Calculated properties

Q: What does PBEsol give for ordered W₀.₇₅Mo₀.₂₅O₃ (No. 75)?
A: The volume is 14 Å³/atom.

Q: What does PET-MAD-S 1.6 (machine-learned potential) give for Sb₂S₂Te (No. 139) (under an applied pressure of 3 GPa)?
A: The volume is 24 Å³/atom.

Q: What does PBEsol give for LiPtAuGa (F-43m)?
A: The volume is 15 Å³/atom.

Q: What does PET-OMat-S (machine-learned potential) give for δ-Pd₂Al₃ (ε_biax = +1.5% in the (11-20) plane)?
A: The volume is 17 Å³/atom.